{"compound": "trigonal GaAlN2", "space_group": "P3m1", "system": "v_Ga (q = 0) center (site 2 of 2), cell size N_atoms = 32", "method": "DFT (PBEsol)", "remark": "doubtful: the moment doesn't fit the electron count, so bands are partly filled on this k-mesh", "net spin magnetisation per cell [Bohr magnetons]": 2.575, "maximum atom-resolved spin moment [Bohr magnetons]": 0.624}
{"compound": "hexagonal MnBi", "space_group": "P6_3/mmc", "system": "Sb_Bi center, dopant: Sb, 25%", "method": "WC", "net spin magnetisation per cell [Bohr magnetons]": 11.98, "maximum atom-resolved spin moment [Bohr magnetons]": 3.018}
{"compound": "cubic AlSb", "system": "v_Sb (q = 0) center, cell size N_atoms = 32", "method": "HSE06 hybrid DFT", "remark": "doubtful", "net spin magnetisation per cell [Bohr magnetons]": 1}
{"compound": "BaSrCd4As4", "space_group": "P-3m1", "system": "neutral Cd-on-As antisite (4-fold site), 30-atom cell", "method": "DFT (PBE)", "remark": "doubtful: the moment doesn't fit the electron count, so bands are partly filled on this k-mesh", "net spin magnetisation per cell [Bohr magnetons]": 1.221, "maximum atom-resolved spin moment [Bohr magnetons]": 0.094}
{"compound": "Ga5AlAs5Sb", "space_group": "P3m1", "system": "Ge substituting for As (site 1 of 5), 20% Ge", "method": "DFT (PBEsol)", "remark": "doubtful", "net spin magnetisation per cell [Bohr magnetons]": 0.130, "maximum atom-resolved spin moment [Bohr magnetons]": 0.026}
{"compound": "orthorhombic MgSiO3", "space_group": "Imm2", "system": "Al_Si center (site 1 of 2), dopant: Al, 16.7%", "method": "DFT-LDA", "remark": "doubtful", "net spin magnetisation per cell [Bohr magnetons]": 0.000, "maximum atom-resolved spin moment [Bohr magnetons]": 0.000}
{"compound": "monoclinic Rb2NiTe2", "space_group": "C2/m", "system": "P_Te center, 1 out of 14", "method": "DFT (PBE)", "net spin magnetisation per cell [Bohr magnetons]": 1, "maximum atom-resolved spin moment [Bohr magnetons]": 0.272}
{"compound": "quartz-type GeO2", "system": "B_Ge center, 1 out of 9", "method": "DFT (PBEsol)", "net spin magnetisation per cell [Bohr magnetons]": 1, "maximum atom-resolved spin moment [Bohr magnetons]": 0.197}
{"compound": "tetragonal B3AlP4", "space_group": "P-4m2", "system": "v_P (q = 0) center (next to 2 B), cell size N_atoms = 32", "method": "DFT (PBEsol)", "remark": "doubtful", "net spin magnetisation per cell [Bohr magnetons]": 0.999}
{"compound": "β-BiI", "system": "Se_I center (site 2 of 2), 1 out of 12", "method": "PBE+D3(BJ)", "remark": "doubtful", "net spin magnetisation per cell [Bohr magnetons]": 0.214, "maximum atom-resolved spin moment [Bohr magnetons]": 0.031}
{"compound": "tetragonal YSc2N3", "space_group": "I4/mmm", "system": "C_N center (next to 5 Sc and 1 Y), 1 out of 15", "method": "mBJ", "net spin magnetisation per cell [Bohr magnetons]": 1, "maximum atom-resolved spin moment [Bohr magnetons]": 0.352}
{"compound": "β-SiC", "system": "Ga_Si center, 1 out of 16", "method": "r2SCAN meta-GGA", "remark": "doubtful", "net spin magnetisation per cell [Bohr magnetons]": 0.340, "maximum atom-resolved spin moment [Bohr magnetons]": 0.025}
{"compound": "trigonal Mo2STe3", "space_group": "P3m1", "system": "H_i (q = 0) center, cell size N_atoms = 24", "method": "rev-vdW-DF2", "remark": "doubtful", "net spin magnetisation per cell [Bohr magnetons]": 0.142, "maximum atom-resolved spin moment [Bohr magnetons]": 0.035}
{"compound": "monoclinic Li6Cl5Br", "space_group": "P2/m", "system": "Te_Cl center (site 2 of 3), 1 out of 10", "method": "PW91", "remark": "doubtful: the moment doesn't fit the electron count, so bands are partly filled on this k-mesh", "net spin magnetisation per cell [Bohr magnetons]": 0.778, "maximum atom-resolved spin moment [Bohr magnetons]": 0.259}
{"compound": "t-ZrO2", "system": "Cl_O center, 1 out of 16", "method": "DFT (PBEsol)", "remark": "doubtful", "net spin magnetisation per cell [Bohr magnetons]": 1.002, "maximum atom-resolved spin moment [Bohr magnetons]": 0.321}
{"compound": "Heusler Co2MnGa", "system": "Cd_Ga center, 1 out of 8", "method": "DFT (PBE)", "net spin magnetisation per cell [Bohr magnetons]": 32.48, "maximum atom-resolved spin moment [Bohr magnetons]": 2.846}
{"compound": "YScInN3", "space_group": "P3m1", "system": "Hg substituting for In, 1 in 4", "method": "DFT (PBEsol)", "remark": "doubtful", "net spin magnetisation per cell [Bohr magnetons]": 0.271, "maximum atom-resolved spin moment [Bohr magnetons]": 0.025}
{"compound": "orthorhombic ScNbO4", "space_group": "Pmc2_1", "system": "v_Sc (q = 0) center, cell size N_atoms = 24", "method": "DFT (PBE)", "net spin magnetisation per cell [Bohr magnetons]": 3, "maximum atom-resolved spin moment [Bohr magnetons]": 0.476}
{"compound": "cubic SrTiO3", "space_group": "Pm-3m", "system": "v_Ti (q = 0) center, cell size N_atoms = 35", "method": "r2SCAN meta-GGA", "net spin magnetisation per cell [Bohr magnetons]": 4, "maximum atom-resolved spin moment [Bohr magnetons]": 0.390}
{"compound": "trigonal GaAlP2", "space_group": "P3m1", "system": "Si_Ga center, 1 out of 9", "method": "PBE+D3(BJ)", "remark": "doubtful", "net spin magnetisation per cell [Bohr magnetons]": 0.010, "maximum atom-resolved spin moment [Bohr magnetons]": 0.001}
{"compound": "orthorhombic Be8SbTe7", "space_group": "Fmm2", "system": "close dopant pair", "method": "DFT (PBEsol)", "remark": "doubtful", "net spin magnetisation per cell [Bohr magnetons]": 0.147, "maximum atom-resolved spin moment [Bohr magnetons]": 0.019, "pairwise interaction energy ΔE_int (positive = repulsive) [eV]": -0.067}
{"compound": "low cristobalite (SiO2)", "system": "H_i (q = 0) center, cell size N_atoms = 24", "method": "DFT (PBEsol)", "net spin magnetisation per cell [Bohr magnetons]": 1, "maximum atom-resolved spin moment [Bohr magnetons]": 0.252}
{"compound": "monoclinic HfZrO4", "space_group": "Pc", "system": "v_Zr (q = 0) center, cell size N_atoms = 24", "method": "vdW-DF-C09", "net spin magnetisation per cell [Bohr magnetons]": 4, "maximum atom-resolved spin moment [Bohr magnetons]": 0.903}
{"compound": "monoclinic GeSi5N8", "space_group": "Pm", "system": "O_N center (site 3 of 8), 1 out of 16", "method": "DFT (PBEsol)", "remark": "doubtful: the moment doesn't fit the electron count, so bands are partly filled on this k-mesh", "net spin magnetisation per cell [Bohr magnetons]": 0.500, "maximum atom-resolved spin moment [Bohr magnetons]": 0.072}
{"compound": "orthorhombic GaAl2F9", "space_group": "Cmmm", "system": "S_F center (site 4 of 4), 1 out of 18", "method": "DFT (PBE)", "net spin magnetisation per cell [Bohr magnetons]": 1, "maximum atom-resolved spin moment [Bohr magnetons]": 0.474}
{"compound": "cubic YF3", "space_group": "Pm-3m", "system": "Hf_Y center, 1 out of 8", "method": "vdW-DF2", "remark": "doubtful: the moment doesn't fit the electron count, so bands are partly filled on this k-mesh", "net spin magnetisation per cell [Bohr magnetons]": 0.753, "maximum atom-resolved spin moment [Bohr magnetons]": 0.413}
{"compound": "cubic Ba2TiSnO6", "space_group": "Fm-3m", "system": "v_Ba (q = 0) center, cell size N_atoms = 30", "method": "DFT-LDA", "remark": "doubtful: the moment doesn't fit the electron count, so bands are partly filled on this k-mesh", "net spin magnetisation per cell [Bohr magnetons]": 0.823, "maximum atom-resolved spin moment [Bohr magnetons]": 0.061}
{"compound": "InGaTe2", "space_group": "P-6m2", "system": "Cd substituting for In, 1 in 8", "method": "PBE+D3(BJ)", "remark": "doubtful", "net spin magnetisation per cell [Bohr magnetons]": 0.325, "maximum atom-resolved spin moment [Bohr magnetons]": 0.008}
{"compound": "InAl3Sb2As2", "space_group": "C2", "system": "S substituting for Sb, 1 in 8", "method": "HSE06+D4", "remark": "doubtful", "net spin magnetisation per cell [Bohr magnetons]": 0.500, "maximum atom-resolved spin moment [Bohr magnetons]": 0.054}
{"compound": "rhombohedral Mg2TiGeO6", "space_group": "R3", "system": "Li_Mg center (site 1 of 2), 1 out of 8", "method": "DFT (PBE)", "remark": "doubtful", "net spin magnetisation per cell [Bohr magnetons]": 0.965, "maximum atom-resolved spin moment [Bohr magnetons]": 0.084}
{"compound": "tetragonal FePt2Ni", "space_group": "P4/mmm", "system": "Ga_Ni center, 1 out of 8", "method": "DFT-LDA", "remark": "not the ground state; doubtful", "net spin magnetisation per cell [Bohr magnetons]": 34.78}
{"compound": "orthorhombic GaAlAsSb", "space_group": "Pmm2", "system": "Fe_Ga center, dopant: Fe, 25%", "method": "DFT (PBEsol)", "remark": "doubtful: the moment doesn't fit the electron count, so bands are partly filled on this k-mesh", "net spin magnetisation per cell [Bohr magnetons]": 3.617, "maximum atom-resolved spin moment [Bohr magnetons]": 2.947}